Relaxed structures from a DFT study of these cases:
- an Al dangling bond (backed by three N) with Ge in place of the Al near the interface of Si3N4 on the polar faces of Al0.25Ga0.75N
- an Al dangling bond (backed by three N) near the interface of Si3N4 on the polar faces of Al0.25Ga0.75N

They can include metastable forms and reference structures, such as a clean host or a free molecule. Learned potentials proposed many of the starting structures, and made any amorphous part.

A periodic cell (Al19Ga55GeH20N146Si50, charge +2), relaxed in HSE06:
291
Lattice="11.4786 0 0 -0.4415 11.4701 0 -0.3003 -0.2072 23.7841" pbc="T T T"
H 7.29 10.322 0.023
N 10.196 1.205 0.483
N 0.036 6.634 0.534
N 9.171 4.41 0.68
N 6.99 1.984 0.812
N 3.83 2.717 0.832
N 0.747 3.525 0.843
N 6.084 5.03 0.759
N 2.121 8.905 0.845
N 10.561 9.686 0.829
N 4.303 11.08 0.772
N 8.302 7.375 0.917
N 5.241 8.046 0.913
N 1.633 0.423 1.005
N 3.096 5.81 0.983
N 7.468 10.424 1.01
Ga 8.742 2.502 1.23
Ga 10.135 7.86 1.321
Al 9.247 10.972 1.311
Ga 6.535 0.276 1.416
Ga 3.371 0.898 1.43
Al 0.397 1.687 1.36
Ga 5.685 3.199 1.387
Ga 2.576 4.095 1.448
Ga 10.948 4.881 1.385
Ga 7.828 5.577 1.43
Al 4.766 6.273 1.446
Ga 1.782 7.057 1.365
Al 0.835 10.187 1.422
Ga 6.984 8.633 1.537
Ga 3.9 9.332 1.49
N 9.225 10.939 3.24
N 0.351 1.764 3.302
N 8.787 2.52 3.258
N 10.961 4.854 3.31
N 10.098 7.845 3.29
N 0.859 10.073 3.34
N 6.526 0.207 3.372
N 3.498 0.957 3.39
N 5.659 3.327 3.355
N 2.575 4.056 3.409
N 7.824 5.551 3.362
N 4.83 6.334 3.373
N 1.73 7.118 3.371
N 3.897 9.324 3.421
N 6.948 8.616 3.451
Ga 1.695 0.441 3.871
Ga 10.076 1.242 3.918
Ga 6.99 2.016 3.91
Ga 0.803 3.545 3.935
Ga 9.196 4.295 3.935
Al 3.045 5.838 3.895
Ga 10.542 9.645 3.92
Ga 3.908 2.759 3.975
Al 6.088 5.061 3.965
Ga -0.035 6.62 3.979
Ga 8.328 7.345 3.966
Al 5.216 8.082 4.006
Al 2.143 8.853 3.991
Ga 7.447 10.433 3.958
Ga 4.349 11.14 4.027
N 3.003 5.85 5.838
N 1.699 0.46 5.913
N 10.087 1.227 5.917
N 6.986 1.959 5.898
N 3.9 2.752 5.926
N 0.778 3.555 5.941
N 9.249 4.304 5.896
N 6.108 5.045 5.857
N -0.031 6.566 5.938
N 8.336 7.364 5.912
N 5.194 8.133 5.892
N 2.167 8.855 5.9
N 10.536 9.652 5.881
N 7.423 10.456 5.92
N 4.372 11.13 5.987
Ga 0.384 1.743 6.355
Al 6.551 0.214 6.523
Ga 3.477 0.969 6.547
Ga 8.743 2.518 6.494
Ga 5.674 3.265 6.521
Ga 2.599 4.066 6.493
Al 10.967 4.824 6.502
Ga 7.869 5.566 6.487
Ga 4.779 6.326 6.502
Al 1.726 7.095 6.478
Ga 10.109 7.874 6.524
Ga 6.975 8.643 6.495
Al 3.899 9.365 6.518
Ga 0.83 10.127 6.533
Ga 9.203 10.894 6.529
N 6.546 0.216 8.438
N 8.744 2.514 8.449
N 10.977 4.815 8.403
N 7.829 5.555 8.43
N 1.731 7.091 8.377
N 6.947 8.625 8.447
N 3.926 9.33 8.415
N 3.443 1 8.52
N 5.632 3.287 8.488
N 2.637 4.02 8.464
N 4.835 6.319 8.47
N 10.105 7.919 8.474
N 0.848 10.174 8.516
N 9.208 10.897 8.492
N 0.417 1.71 8.912
Ga 0.87 3.635 9.041
Ga 9.19 4.322 9.027
Al 6.11 5.036 9.048
Ga -0.037 6.627 9.02
Ga 8.312 7.36 9.013
Al 5.228 8.089 9.026
Al 1.793 0.386 9.126
Ga 9.986 1.207 9.051
Ga 6.963 2.002 9.091
Al 3.91 2.759 9.1
Ga 3.043 5.832 9.084
Ga 2.168 8.843 9.108
Ga 7.417 10.394 9.088
Ga 4.331 11.124 9.064
Ga 10.561 9.686 9.197
N 9.201 4.308 10.949
N 6.132 4.997 10.944
N -0.012 6.638 10.944
N 8.344 7.379 10.921
N 5.21 8.088 10.915
Ge 0.384 1.737 10.973
N 3.908 2.758 11.004
N 2.968 5.837 11.032
N 4.259 11.052 11.009
N 1.697 0.435 11.117
N 10.07 1.28 11.088
N 7.053 1.978 11.062
N 0.837 3.532 11.118
N 2.176 8.809 11.079
N 7.438 10.414 11.055
N 10.561 9.756 11.224
Ga 10.939 4.894 11.547
Ga 6.47 0.167 11.604
Al 8.773 2.602 11.604
Ga 5.683 3.232 11.643
Ga 7.855 5.625 11.592
Ga 4.791 6.275 11.564
Ga 10.092 7.888 11.61
Ga 6.981 8.588 11.571
Al 3.929 9.262 11.615
Ga 3.516 0.976 11.742
Al 1.675 7.065 11.683
Ga 2.654 4.068 11.805
Ga 9.123 10.977 11.82
Ga 0.928 10.055 11.924
H 3.638 1.109 13.312
N 6.101 0.043 13.431
N 8.967 2.941 13.394
N 10.799 5.197 13.46
N 8.081 5.764 13.499
N 5.017 6.105 13.455
N 1.388 7.155 13.546
N 9.988 7.81 13.496
N 6.979 8.274 13.451
N 4.053 8.689 13.557
N 5.58 3.138 13.737
N 2.962 4.287 13.661
N 9.034 -0.007 13.815
N 1.562 9.823 13.821
H -0.016 4.523 13.878
Si 9.157 4.568 13.947
H 6.549 3.396 13.955
Si 8.392 7.41 14.019
H 4.255 9.617 13.961
Si -0.216 6.842 14.128
Si 5.488 7.616 14.051
Si 4.562 4.659 14.228
Si 2.384 8.336 14.327
H 0.511 2.576 14.396
H 9.317 10.972 14.395
Si 5.628 1.361 14.486
Si 6.957 11.189 14.498
Si 8.845 1.731 14.587
N 0.563 3.394 14.989
Si 2.184 3.918 15.13
Si 0.891 10.6 15.12
N 7.277 1.387 15.165
N 1.506 0.817 15.33
N 10.67 10.643 15.541
N 9.209 4.308 15.606
N 3.368 2.745 15.697
N 8.46 7.855 15.718
N 4.659 0.479 15.767
N 10.123 1.837 15.753
N 5.683 7.657 15.757
N 6.584 10.179 15.789
N -0.391 6.789 15.869
Si 10.628 3.459 16.033
N 4.697 4.837 15.953
N 2.801 8.051 16.01
Si 3.013 1.185 16.128
Si -0.102 0.795 16.16
H 9.036 5.087 16.228
N 1.942 5.263 16.245
Si 7.03 8.59 16.302
N 1.291 10.044 16.75
Si 4.525 3.345 16.848
Si 9.8 7.579 16.759
Si 4.368 7.933 16.754
Si 5.267 10.87 16.788
H 6.424 2.076 16.95
Si 0.49 5.755 17.014
Si 3.432 5.4 17.062
Si -0.364 10.191 17.165
N 4.237 9.58 17.375
N 11.079 4.212 17.469
Si 2.508 9.169 17.456
N 5.678 2.363 17.585
H 6.812 6.049 17.698
N 2.564 1.364 17.766
N 10.3 8.908 17.796
N -0.147 0.309 17.866
N 9.402 6.423 17.945
N 6.833 0.125 18.036
N 4.046 6.707 17.954
N 7.075 8.772 18.011
N 3.479 4.007 18.055
H 2.052 0.612 18.198
N 0.602 6.75 18.441
H 8.71 2.153 18.611
Si 7.929 5.991 18.657
Si 7.359 10.365 18.738
Si 2.667 2.728 18.794
Si 10.062 3.892 18.912
Si 5.885 1.283 19.02
N 9.656 2.211 18.971
N 8.357 4.428 19.205
Si 10.568 6.513 19.234
N 2.103 8.85 19.184
Si 10.359 0.684 19.285
N 8.971 10.674 19.353
Si 10.101 9.297 19.498
Si 6.498 8.125 19.575
Si 4.27 6.28 19.679
N 4.974 -0.074 19.813
N 1.308 3.03 19.836
Si 1.601 7.267 19.79
N 10.937 4.978 19.934
N 3.832 2.279 19.952
N 5.419 4.904 20.026
N 2.561 5.862 20.128
N 7.494 6.86 20.104
N 4.89 7.927 20.122
N 6.399 2.483 20.23
N 9.89 7.773 20.173
N 6.637 9.753 20.176
Si 7.102 4.055 20.298
N 2.134 0.322 20.353
N -0.031 9.89 20.442
Si 1.713 10.065 20.428
Si 1.131 4.66 20.474
Si 4.892 3.364 20.608
Si 3.767 0.726 20.654
Si 4.78 9.737 20.657
Si 1.125 1.599 20.911
N 10.986 0.934 21.003
H -0.389 10.701 20.961
Si 8.686 7.372 21.324
H 0.145 8.221 21.349
N 0.692 7.362 21.398
N 3.134 9.89 21.522
Si 7.259 10.088 21.773
N 8.373 0.273 22.025
N 7.341 4.325 22.036
N 0.773 4.827 22.188
N 9.542 6.027 22.215
N 8.196 8.739 22.184
H 7.563 0.83 22.315
N 4.06 0.941 22.332
N 4.497 3.642 22.262
N 5.527 10.147 22.26
Si 9.807 1.254 22.375
N 1.659 2.29 22.404
N 10.103 3.032 22.388
H 5.45 6.142 22.389
Si -0.172 6.237 22.488
Si 8.952 4.405 22.686
Si 5.753 4.752 22.783
Si 4.048 10.828 22.803
Si 3.415 2.412 22.893
Si 0.362 3.347 22.898
H 1.889 8.689 23.609
H 10.215 9.462 23.591
H 7.947 7.337 23.692
H 4.972 7.893 23.677

A periodic cell (Al19Ga55GeH20N146Si50, charge +1, net moment 1 μB), relaxed in HSE06:
291
Lattice="11.4786 0 0 -0.4415 11.4701 0 -0.3003 -0.2072 23.7841" pbc="T T T"
H 7.296 10.32 0.021
N 10.197 1.203 0.474
N 0.039 6.633 0.531
N 9.173 4.41 0.676
N 6.991 1.982 0.804
N 3.832 2.716 0.829
N 0.75 3.524 0.835
N 6.087 5.027 0.76
N 2.123 8.903 0.846
N 10.563 9.684 0.828
N 4.305 11.078 0.769
N 8.305 7.374 0.919
N 5.244 8.044 0.915
N 1.636 0.419 0.965
N 3.099 5.808 0.969
N 7.471 10.423 1.008
Ga 8.744 2.5 1.239
Ga 10.14 7.86 1.329
Al 9.251 10.972 1.317
Ga 6.538 0.276 1.421
Ga 3.365 0.895 1.432
Al 0.404 1.681 1.355
Ga 5.687 3.194 1.393
Ga 10.951 4.875 1.389
Ga 7.832 5.575 1.436
Ga 1.786 7.054 1.37
Al 0.838 10.191 1.423
Ga 2.578 4.095 1.453
Al 4.764 6.271 1.45
Ga 6.988 8.633 1.543
Ga 3.901 9.331 1.493
N 9.228 10.939 3.238
N 0.357 1.759 3.275
N 8.793 2.517 3.253
N 10.964 4.849 3.307
N 10.102 7.844 3.293
N 0.861 10.077 3.333
N 6.528 0.206 3.373
N 3.496 0.957 3.383
N 5.662 3.323 3.356
N 2.576 4.055 3.405
N 7.826 5.549 3.364
N 4.829 6.331 3.374
N 1.732 7.116 3.371
N 3.898 9.324 3.421
N 6.95 8.616 3.453
Ga 1.688 0.448 3.905
Ga 10.096 1.244 3.936
Ga 6.999 2.015 3.921
Ga 9.202 4.289 3.943
Al 3.043 5.832 3.908
Ga 10.546 9.649 3.927
Ga 3.905 2.757 3.982
Ga 0.803 3.525 3.956
Al 6.09 5.058 3.969
Ga -0.033 6.611 3.986
Ga 8.331 7.343 3.972
Al 5.217 8.081 4.01
Al 2.14 8.856 3.993
Ga 7.454 10.436 3.966
Ga 4.346 11.145 4.03
N 3.002 5.846 5.844
N 1.697 0.462 5.891
N 10.097 1.228 5.896
N 6.992 1.96 5.903
N 3.898 2.751 5.93
N 0.777 3.548 5.92
N 9.252 4.3 5.901
N 6.109 5.044 5.859
N -0.031 6.561 5.941
N 8.337 7.362 5.913
N 5.194 8.131 5.894
N 2.165 8.855 5.9
N 10.537 9.653 5.885
N 7.425 10.457 5.924
N 4.37 11.132 5.987
Al 6.55 0.215 6.526
Ga 0.387 1.739 6.531
Ga 8.763 2.5 6.505
Ga 5.672 3.26 6.524
Ga 2.576 4.056 6.505
Al 10.982 4.806 6.51
Ga 7.874 5.56 6.489
Ga 4.776 6.322 6.506
Al 1.724 7.096 6.481
Ga 10.113 7.875 6.526
Ga 6.977 8.645 6.498
Al 3.897 9.366 6.517
Ga 0.833 10.147 6.538
Ga 9.212 10.916 6.537
Ga 3.457 0.966 6.553
N 6.538 0.217 8.437
N 10.992 4.793 8.415
N 7.83 5.553 8.43
N 1.729 7.098 8.377
N 6.949 8.628 8.448
N 3.924 9.331 8.413
N 3.422 1.002 8.529
N 0.419 1.704 8.52
N 8.766 2.499 8.463
N 5.636 3.283 8.489
N 2.617 4.01 8.478
N 4.83 6.316 8.472
N 10.108 7.912 8.474
N 0.847 10.196 8.525
N 9.216 10.918 8.504
Ga 9.198 4.314 9.019
Al 6.109 5.034 9.043
Ga -0.034 6.608 9.013
Ga 8.314 7.359 9.008
Al 5.225 8.091 9.021
Al 1.715 0.46 9.133
Ga 10.1 1.236 9.08
Ga 6.983 1.998 9.083
Al 3.905 2.759 9.094
Ga 0.846 3.521 9.074
Ga 3.027 5.82 9.078
Ga 2.158 8.859 9.1
Ga 7.427 10.408 9.078
Ga 4.312 11.133 9.056
Ga 10.561 9.69 9.185
N 9.199 4.312 10.947
N 6.131 4.999 10.941
N -0.012 6.639 10.941
N 8.343 7.38 10.919
N 5.21 8.088 10.912
N 3.911 2.763 11
N 2.965 5.841 11.03
N 7.433 10.415 11.048
N 4.258 11.051 11.003
N 1.669 0.466 11.105
N 10.103 1.293 11.079
N 7.052 1.977 11.059
N 0.827 3.497 11.114
N 2.176 8.81 11.074
N 10.559 9.752 11.217
Ga 10.951 4.886 11.525
Ga 6.466 0.168 11.592
Al 8.779 2.595 11.581
Ga 5.682 3.231 11.628
Ga 7.858 5.623 11.581
Ga 4.788 6.275 11.554
Ga 10.094 7.89 11.601
Ga 6.982 8.591 11.561
Al 3.927 9.264 11.602
Ga 3.504 0.973 11.715
Ge 0.375 1.736 11.701
Al 1.672 7.069 11.674
Ga 2.642 4.068 11.783
Ga 9.124 10.99 11.779
Ga 0.931 10.074 11.892
H 3.653 1.111 13.293
N 6.097 0.038 13.424
N 8.971 2.938 13.38
N 10.8 5.197 13.448
N 5.012 6.104 13.449
N 6.977 8.273 13.446
N 8.079 5.762 13.492
N 1.387 7.156 13.542
N 9.986 7.808 13.49
N 4.052 8.688 13.551
N 5.575 3.138 13.732
N 2.954 4.283 13.652
N 9.028 -0.002 13.805
N 1.563 9.827 13.812
H -0.015 4.527 13.869
Si 9.159 4.565 13.93
H 4.256 9.618 13.95
H 6.543 3.396 13.95
Si 8.39 7.407 14.009
Si 5.485 7.614 14.041
Si -0.218 6.84 14.116
Si 4.555 4.656 14.216
Si 2.381 8.341 14.316
H 0.488 2.604 14.358
H 9.314 10.972 14.374
Si 5.622 1.36 14.469
Si 6.955 11.192 14.487
Si 8.844 1.728 14.573
N 0.559 3.392 14.993
Si 2.18 3.916 15.121
Si 0.891 10.601 15.11
N 7.273 1.39 15.153
N 1.509 0.815 15.333
N 10.67 10.645 15.534
N 9.206 4.309 15.592
N 10.116 1.837 15.75
N 3.365 2.746 15.694
N 5.682 7.658 15.749
N 8.458 7.854 15.711
N 4.658 0.48 15.762
N 6.584 10.182 15.783
N 4.694 4.838 15.944
N -0.393 6.788 15.862
Si 10.621 3.459 16.025
N 2.8 8.052 16.003
Si -0.102 0.799 16.147
Si 3.014 1.185 16.125
H 9.033 5.092 16.208
N 1.94 5.261 16.241
Si 7.029 8.591 16.291
Si 9.799 7.58 16.749
Si 4.367 7.934 16.745
N 1.289 10.042 16.744
Si 4.524 3.347 16.84
Si 5.266 10.872 16.779
H 6.419 2.072 16.937
Si 0.487 5.754 17.006
Si 3.431 5.4 17.054
Si -0.366 10.194 17.156
Si 2.507 9.169 17.447
N 4.237 9.582 17.369
N 11.072 4.214 17.462
N 5.678 2.365 17.577
H 6.811 6.051 17.693
N 2.569 1.364 17.765
N 10.299 8.911 17.788
N -0.148 0.312 17.859
N 9.4 6.427 17.94
N 4.045 6.708 17.947
N 6.833 0.127 18.029
N 7.074 8.774 18.003
N 3.481 4.008 18.05
H 2.047 0.615 18.192
N 0.601 6.75 18.434
H 8.715 2.152 18.588
Si 7.928 5.993 18.651
Si 7.359 10.367 18.73
Si 2.668 2.73 18.79
Si 10.06 3.893 18.905
Si 5.887 1.286 19.012
N 9.653 2.212 18.967
N 8.355 4.431 19.2
Si 10.567 6.515 19.227
N 2.103 8.85 19.177
Si 10.36 0.686 19.279
N 8.971 10.675 19.346
Si 10.101 9.299 19.489
Si 6.498 8.128 19.568
Si 4.27 6.282 19.671
N 4.974 -0.07 19.807
N 1.306 3.032 19.827
Si 1.6 7.268 19.784
N 10.935 4.98 19.927
N 3.829 2.284 19.951
N 5.418 4.906 20.02
N 2.56 5.864 20.121
N 7.494 6.863 20.097
N 4.89 7.929 20.115
N 6.398 2.486 20.223
N 9.89 7.775 20.167
N 6.636 9.756 20.169
N 2.135 0.323 20.349
Si 7.102 4.057 20.294
N -0.031 9.892 20.433
Si 1.714 10.066 20.421
Si 1.128 4.661 20.468
Si 4.892 3.367 20.605
Si 3.768 0.729 20.651
Si 4.779 9.741 20.651
Si 1.125 1.601 20.906
N 10.986 0.935 20.997
H -0.388 10.703 20.952
Si 8.687 7.374 21.319
H 0.145 8.222 21.343
N 0.692 7.363 21.392
N 3.135 9.892 21.515
Si 7.258 10.091 21.768
N 8.372 0.275 22.018
N 7.342 4.326 22.032
N 0.771 4.829 22.18
N 9.542 6.028 22.209
N 8.195 8.741 22.175
H 7.565 0.827 22.325
N 4.062 0.942 22.327
N 4.5 3.643 22.259
N 5.527 10.149 22.252
Si 9.808 1.254 22.377
N 1.663 2.295 22.394
N 10.105 3.033 22.381
H 5.454 6.138 22.388
Si -0.171 6.239 22.489
Si 8.954 4.405 22.686
Si 5.756 4.75 22.788
Si 4.048 10.829 22.802
Si 3.417 2.412 22.893
Si 0.364 3.349 22.894
H 1.891 8.686 23.61
H 10.216 9.46 23.59
H 7.951 7.332 23.694
H 4.974 7.89 23.68

A periodic cell (Al19Ga55GeH20N146Si50), relaxed in HSE06:
291
Lattice="11.4786 0 0 -0.4415 11.4701 0 -0.3003 -0.2072 23.7841" pbc="T T T"
H 7.297 10.319 0.02
N 10.199 1.202 0.472
N 0.04 6.633 0.531
N 9.174 4.41 0.675
N 6.992 1.982 0.799
N 3.833 2.716 0.829
N 0.751 3.524 0.833
N 6.09 5.027 0.761
N 2.124 8.902 0.845
N 10.564 9.683 0.827
N 4.306 11.077 0.768
N 8.306 7.375 0.919
N 5.245 8.044 0.915
N 1.637 0.417 0.956
N 3.101 5.809 0.96
N 7.472 10.422 1.007
Ga 8.744 2.5 1.242
Ga 10.141 7.86 1.334
Al 9.253 10.971 1.319
Ga 6.539 0.276 1.423
Ga 3.364 0.895 1.434
Al 0.406 1.68 1.354
Ga 5.688 3.192 1.396
Ga 10.952 4.874 1.391
Ga 7.834 5.575 1.44
Ga 1.788 7.053 1.373
Al 0.84 10.191 1.423
Ga 2.58 4.096 1.455
Al 4.764 6.27 1.453
Ga 6.989 8.633 1.545
Ga 3.902 9.331 1.496
N 9.229 10.939 3.236
N 0.359 1.758 3.27
N 8.794 2.517 3.25
N 10.965 4.849 3.304
N 10.104 7.843 3.293
N 0.862 10.078 3.33
N 6.529 0.206 3.371
N 3.496 0.957 3.38
N 5.664 3.323 3.355
N 2.577 4.056 3.402
N 7.827 5.549 3.364
N 4.828 6.331 3.373
N 1.734 7.115 3.37
N 3.899 9.323 3.421
N 6.95 8.615 3.453
Ga 1.689 0.449 3.914
Ga 10.099 1.244 3.94
Ga 7.001 2.015 3.928
Ga 9.204 4.288 3.949
Al 3.043 5.831 3.918
Ga 10.548 9.65 3.933
Ga 3.905 2.756 3.987
Ga 0.805 3.523 3.962
Al 6.09 5.057 3.974
Ga -0.032 6.609 3.991
Ga 8.332 7.343 3.977
Al 5.217 8.08 4.014
Al 2.14 8.856 3.998
Ga 7.456 10.437 3.971
Ga 4.346 11.146 4.035
N 3.001 5.845 5.846
N 1.697 0.462 5.887
N 10.099 1.228 5.891
N 6.992 1.959 5.902
N 3.898 2.751 5.929
N 0.777 3.546 5.915
N 9.254 4.3 5.899
N 6.11 5.044 5.859
N -0.03 6.56 5.941
N 8.338 7.361 5.913
N 5.195 8.131 5.894
N 2.166 8.855 5.899
N 10.538 9.654 5.884
N 7.426 10.457 5.923
N 4.37 11.132 5.986
Al 6.55 0.214 6.532
Ga 8.767 2.498 6.516
Ga 5.671 3.259 6.532
Ga 2.571 4.052 6.52
Al 10.985 4.802 6.521
Ga 7.876 5.558 6.497
Ga 4.776 6.321 6.514
Al 1.724 7.095 6.489
Ga 10.115 7.875 6.533
Ga 6.979 8.645 6.505
Al 3.897 9.366 6.523
Ga 9.215 10.921 6.548
Ga 3.453 0.966 6.565
Ga 0.388 1.739 6.551
Ga 0.834 10.151 6.55
N 6.539 0.216 8.437
N 10.994 4.79 8.416
N 7.83 5.553 8.433
N 1.728 7.097 8.38
N 6.949 8.628 8.449
N 3.925 9.33 8.414
N 3.421 1.002 8.529
N 0.421 1.702 8.512
N 8.768 2.498 8.461
N 5.636 3.283 8.49
N 2.614 4.007 8.479
N 4.829 6.316 8.473
N 10.108 7.911 8.475
N 0.848 10.197 8.525
N 9.218 10.921 8.502
Ga 9.203 4.31 9.027
Al 6.109 5.033 9.049
Ga -0.036 6.6 9.022
Ga 8.316 7.359 9.015
Al 5.225 8.091 9.027
Ga 10.114 1.242 9.126
Ga 6.988 1.998 9.09
Al 3.901 2.759 9.101
Ga 0.844 3.505 9.129
Ga 3.023 5.814 9.086
Ga 2.155 8.86 9.107
Ga 7.432 10.411 9.083
Ga 4.31 11.136 9.062
Al 1.708 0.467 9.176
Ga 10.562 9.694 9.19
N 6.131 5 10.943
N -0.016 6.642 10.947
N 8.344 7.38 10.924
N 5.213 8.085 10.916
N 3.907 2.765 11.002
N 9.198 4.313 10.953
N 2.968 5.843 11.034
N 7.434 10.411 11.048
N 4.267 11.047 11.004
N 1.687 0.455 11.103
N 10.09 1.298 11.072
N 7.044 1.978 11.062
N 0.825 3.502 11.11
N 2.18 8.805 11.076
N 10.56 9.751 11.211
Ga 10.97 4.866 11.522
Ga 6.469 0.166 11.59
Al 8.79 2.581 11.578
Ga 5.674 3.229 11.627
Ga 7.863 5.619 11.58
Ga 4.785 6.271 11.555
Ga 10.098 7.897 11.602
Ga 6.985 8.594 11.563
Al 3.928 9.264 11.6
Ga 3.485 0.969 11.705
Al 1.67 7.07 11.673
Ga 2.608 4.059 11.777
Ga 9.135 11.021 11.754
Ga 0.943 10.109 11.867
Ge 0.368 1.722 11.992
H 3.739 1.131 13.292
N 6.094 0.016 13.422
N 8.941 2.944 13.384
N 10.795 5.196 13.451
N 8.076 5.766 13.495
N 5.009 6.101 13.453
N 1.387 7.153 13.546
N 9.986 7.809 13.494
N 6.975 8.273 13.451
N 4.052 8.684 13.553
N 5.569 3.138 13.729
N 2.947 4.28 13.656
N 9.017 0.004 13.81
N 1.569 9.828 13.815
H 6.538 3.39 13.949
H -0.019 4.532 13.873
Si 9.152 4.564 13.928
H 4.259 9.617 13.945
Si 8.39 7.407 14.006
Si 5.484 7.611 14.04
Si -0.22 6.837 14.113
Si 4.548 4.65 14.212
H 0.456 2.652 14.297
Si 2.378 8.343 14.313
Si 5.597 1.348 14.444
H 9.311 10.98 14.365
Si 6.951 11.193 14.488
Si 8.832 1.726 14.568
N 0.553 3.384 15.008
N 7.253 1.389 15.146
Si 2.172 3.906 15.121
Si 0.894 10.602 15.108
N 1.517 0.808 15.361
N 10.671 10.65 15.531
N 9.203 4.315 15.595
N 3.365 2.743 15.702
N 8.458 7.854 15.713
N 4.652 0.472 15.765
N 10.098 1.837 15.76
N 5.682 7.655 15.752
N 6.582 10.181 15.787
N 4.694 4.836 15.944
N -0.392 6.788 15.865
Si 10.615 3.457 16.023
N 2.801 8.048 16.005
Si -0.101 0.808 16.132
Si 3.016 1.182 16.134
H 9.041 5.105 16.203
N 1.94 5.254 16.25
Si 7.028 8.591 16.288
Si 9.8 7.582 16.747
Si 4.367 7.932 16.745
N 1.282 10.031 16.747
Si 4.527 3.345 16.838
Si 5.263 10.869 16.774
H 6.405 2.055 16.921
Si 0.485 5.751 17.004
Si 3.433 5.396 17.053
Si -0.369 10.201 17.15
Si 2.505 9.165 17.444
N 4.237 9.579 17.375
N 11.064 4.214 17.465
N 5.681 2.36 17.576
H 6.808 6.055 17.696
N 2.579 1.361 17.779
N 10.297 8.915 17.787
N -0.15 0.316 17.856
N 9.399 6.432 17.942
N 4.047 6.705 17.949
N 6.836 0.125 18.03
N 7.075 8.772 18.004
N 3.489 4.008 18.056
H 2.028 0.622 18.188
N 0.6 6.748 18.437
H 8.735 2.147 18.538
Si 7.928 5.996 18.65
Si 7.361 10.365 18.728
Si 2.67 2.732 18.792
Si 10.059 3.894 18.904
Si 5.895 1.285 19.007
N 9.648 2.212 18.976
N 8.353 4.433 19.199
Si 10.565 6.516 19.226
N 2.105 8.848 19.181
Si 10.36 0.687 19.274
N 8.972 10.676 19.349
Si 10.103 9.3 19.486
Si 6.497 8.128 19.567
Si 4.269 6.282 19.669
N 4.976 -0.064 19.809
N 1.301 3.033 19.825
Si 1.599 7.268 19.784
N 10.93 4.981 19.93
N 3.817 2.293 19.969
N 5.419 4.909 20.025
N 2.559 5.864 20.123
N 7.494 6.864 20.099
N 4.89 7.929 20.117
N 6.395 2.488 20.221
N 9.892 7.777 20.168
N 6.636 9.756 20.168
Si 7.102 4.058 20.293
N 2.135 0.322 20.355
N -0.03 9.893 20.434
Si 1.715 10.066 20.421
Si 1.124 4.661 20.466
Si 4.891 3.37 20.608
Si 4.78 9.743 20.65
Si 3.768 0.733 20.652
Si 1.126 1.602 20.904
N 10.987 0.937 20.996
H -0.387 10.705 20.951
Si 8.688 7.376 21.318
H 0.146 8.223 21.345
N 0.692 7.364 21.396
N 3.137 9.892 21.516
Si 7.259 10.092 21.766
N 8.373 0.276 22.019
N 7.344 4.325 22.032
N 0.77 4.829 22.18
N 9.542 6.03 22.21
N 8.196 8.743 22.174
H 7.567 0.825 22.336
N 4.064 0.942 22.329
N 4.504 3.643 22.264
N 5.528 10.15 22.252
Si 9.81 1.255 22.376
N 1.665 2.298 22.393
N 10.106 3.034 22.381
H 5.458 6.138 22.391
Si -0.17 6.24 22.491
Si 8.955 4.406 22.686
Si 5.759 4.749 22.79
Si 4.05 10.829 22.803
Si 3.419 2.413 22.893
Si 0.366 3.35 22.894
H 1.893 8.684 23.609
H 10.217 9.459 23.589
H 7.953 7.332 23.694
H 4.976 7.889 23.68
